- bare monoclinic-phase HfO2 (001) substrate, B atom (bonded to 4 H and B; 1.8 Å above the adsorbate-free surface's top heavy atom) of intact adsorbed B2H6, adsorbed at a surface density of 0.95 × 10¹⁴ per cm²: PBEsol ΔSCF on r²SCAN+rVV10 geometries (remark: not checked against measurements; the surface is metastable, as it has a lower form; at best metastable, as a reacted form is lower; a bond of the surface opens) B 1s binding energy shift relative to B bonded to 4 H and B in gas-phase B2H6 -0.59 eV
- alpha-quartz SiO2 (P3221), Hg on Si's site, charge -1, spin 1/2, about C2 symmetry, nucleus: O with 1 Si at 1.58 Å and 1 Hg at 2.20 Å, 2.2 Å from the atom with the most spin, mean of 2 alike: HSE06 (remark: the sign means little, as η is near 1) ¹⁷O C_Q -5.31 MHz, η_EFG 0.94